DFT results

compound & system & functional & remark & result \\
\hline
amorphous InGaZnO4 quenched at 270 K/ps & O atom (bonded to 2 In, 1 Ga and 1 Zn; 3.94 Å from the defect) at interstitial H (charge -1; as a hydroxyl; nearest metals Zn at 2.5 Å, In at 2.7 Å, Ga at 2.9 Å, In at 3.0 Å and In at 3.0 Å) & HSE06 on r²SCAN geometries & such values missed their lab check; a learned potential made the glass; it may ionize in a larger cell; metals trap two of the electrons, and in HSE06 such forms are almost never as stable as charge +1 & oxygen-17 quadrupolar coupling C_Q 3.16 MHz \\
a-SiO2 with an OH site density of 4.1 sites/nm² & reaction Mo(CO)6 → Mo(CO)5* + CO at a full inhibitor layer of butylphosphonic acid (bound by BuPO3H2 + OH* → PC4H10O3* + H2O; 3.4 per nm²), less one molecule per cell,, 1.45 nm² supercell, gas pressure 10 Pa & transition-state theory on HSE06-D3(BJ)//r²SCAN+rVV10 & not checked against measurements; from a constrained structure, not a true saddle; one patch of a glass that a learned potential made; the slab has a lower form; with estimated vibrations & base-10 logarithm of the unimolecular rate constant from the adsorbed state in s⁻¹ at 250 °C -10.8 \\